- HfTi3As2P2 (space group P3m1), C substituting for P (next to 6 Ti), 1 in 8: DFT (PBEsol) DOS within ~0.4 eV of E$_{F}$ 0.386 states/eV per atom
- Mo$_{2}$Se$_{2}$TaTe$_{4}$ (space group P3m1, no. 156), neutral V$_\text{Te}$ (site 4 of 4), 36-atom simulation cell: HSE06 hybrid DFT (remark: doubtful: the cells may differ in a second way, such as a distortion that only some of them made, so their differences needn't come from the stated change) DOS within ~0.4 eV of E$_{F}$ 0.280 states/eV per atom
- Au$_{2}$BaMg$_{2}$ (space group I4/mmm, no. 139), neutral Au$_\text{i}$, 25-atom simulation cell: r2SCAN meta-GGA DOS within ~0.4 eV of E$_{F}$ 0.480 states/eV per atom
- ordered TiMoS$_{3.5}$Te$_{0.5}$ (space group P3m1, no. 156): rVV10 DOS within ~0.4 eV of E$_{F}$ 0.371 states/eV per atom, spin polarization near E$_{F}$ 15.79 %, largest local spin magnetic moment μ$_{spin}$ 0.448 μB